DFT results

* SiWCN in P3m1: MS2 (remark: doubtful: it includes the strain energy of another functional's geometry) formation energy per atom 0.00 eV/atom
* monoclinic Li₂SnGeSeS₃ in Cm: HSE06 formation energy per atom -0.82 eV/atom
* HfV2Si6 in C222: r²SCAN+SOC formation energy per atom -0.41 eV/atom
* rhombohedral Sn₄MgS₅ in R3̄m: HSE06 formation energy per atom -0.56 eV/atom
* Sr2Cu2HgO2Se2 in I4/mmm: rMS-RPBEl formation energy per atom -1.00 eV/atom
* tetragonal SrRh₂As₂ in I4/mmm: AM05 formation energy per atom -0.78 eV/atom
* tetragonal TiCoIrSn in I4̄m2: HSE06 formation energy per atom -0.49 eV/atom
* hexagonal YHfPt₄Zn₂ in P6̄m2: PBEsol formation energy per atom -0.90 eV/atom
* cubic Cs₂SiH₆ in Fm3̄m: r²SCAN formation energy per atom -0.29 eV/atom
* cubic CaPdF₆ in Fm3̄m: r²SCAN formation energy per atom -2.50 eV/atom
* CaMg2Al2 in I4/mmm: LAK (remark: doubtful: it includes the strain energy of another functional's geometry) formation energy per atom -0.09 eV/atom
* rhombohedral Hf₃Se₅Te in R3: PET-OMat-S+D3(BJ) (machine-learned potential) formation energy per atom -1.25 eV/atom
* tetragonal Cd₅STe₄ in I4̄: BEEF-vdW formation energy per atom -0.49 eV/atom
* rhombohedral NaZnCl₃ in R3̄: PBEsol formation energy per atom -1.42 eV/atom
* rhombohedral NaBiHf₂O₆ in R3: PBEsol formation energy per atom -2.69 eV/atom
* cubic Ni₂SnO₄ in Fd3̄m: r²SCAN (remark: not the ground state) formation energy per atom -1.40 eV/atom